Within TASK on r²SCAN geometries, Mg-doped InAlP2 (P-4m2, 1.4×10²¹ cm⁻³, 12.5% of In sites substituted) (non-SOC calculation, ordered alloy host at its undoped r2SCAN lattice constants, periodic neutral impurity array) (remark: the same calculation in HSE06 missed its lab check) is found to have an optical effective mass of the holes of 0.747 m_e and a unscreened plasma energy of 1.59 eV.

As-substituted γ-InSe (R3m, 2% As on the Se site, 3.4×10²⁰ cm⁻³) (bulk, supercell with neutral dopants, site next to 3 In in the lower (−z) half-layer, fixed undoped r2SCAN+rVV10 lattice, Wyckoff site symmetry 3m, spin-orbit coupling omitted) was studied in LAK on r²SCAN+rVV10 geometries (remark: the same calculation in HSE06 missed its lab check; another form is close in energy, and other methods may prefer it; the mass is rough, as the band is strongly mixed), where its optical effective mass of the holes equals 0.520 m_e and its unscreened plasma energy equals 0.949 eV.